DFT results

DFT (PBEsol) predicts that a film with its surfaces parallel to the (11-20) planes of In1 Nb1 S2 (about 8 Å thick, with V for the outermost Nb) has a density of states within about 0.2 eV of the Fermi level of 0.666 states/eV per atom, a spin polarisation near the Fermi level of 58.80 % and a largest spin moment on one atom of 1.230 μB. hybrid DFT (HSE06) gives the (11-20) surface of Ga1 Sn1 Ti4 (space group P-6m2) (6.9 Å film) (remark: doubtful: it includes the strain energy of another functional's geometry) a surface energy of 1.78 J/m². r2SCAN+D3(BJ)-ATM+SOC gives a neutral Te vacancy (site 2 of 2) in As1 Te3 Y4 (space group Cmmm) (32-atom cell) a density of states within about 0.4 eV of the Fermi level of 0.480 states/eV per atom. DFT (r2SCAN) predicts that the (10-10) surface of Ca1 Ge1 Pt1 (space group P-62m) (6.1 Å film) has a work function of 2.49 eV. r2SCAN+SOC predicts that a neutral Bi vacancy (12-fold site) in Bi3 La7 N2 (space group I4/mmm) (24-atom cell, from the pure elements) (remark: doubtful: it includes the strain energy of another functional's geometry) has a formation energy of 4.15 eV. hybrid DFT (HSE06) gives a neutral As vacancy (site 3 of 3) in As4 Au1 La2 Pd3 (space group P-4m2) (30-atom cell) a density of states within about 0.4 eV of the Fermi level of 0.307 states/eV per atom. MACE-MPA-0 (machine-learned potential) gives Ni2 Pd1 Pt1 (space group R-3m) a bulk modulus of 201 GPa. PET-OMat-S (machine-learned potential) predicts that Ru1 Si2 Ti1 V1 (space group Pmc2_1) has a formation energy of -0.63 eV per atom. DFT (PBEsol) predicts that a neutral Sb vacancy (site 1 of 5) in As2 Ga2 In5 Sb5 (space group R3m) (42-atom cell, from the pure elements) (remark: doubtful: it relaxed to a cell whose proportions differ from the given one's by over 8%) has a formation energy of 1.77 eV. MS-B86bl predicts that neutral W on the Ru site in Ge2 Ru1 W1 (space group Fm-3m) (32-atom cell) has a density of states within about 0.4 eV of the Fermi level of 0.819 states/eV per atom. PET-MAD-S 1.6 (machine-learned potential) predicts that a neutral Sn vacancy (5-fold site) in Sr2Cu4GaSn3 (space group P-4m2) (30-atom cell, from the pure elements) has a formation energy of 1.95 eV. HISS gives the (110) surface of In2 N1 Zr4 (space group I4_1/amd) (7.8 Å film) a density of states within about 0.2 eV of the Fermi level of 0.493 states/eV per atom.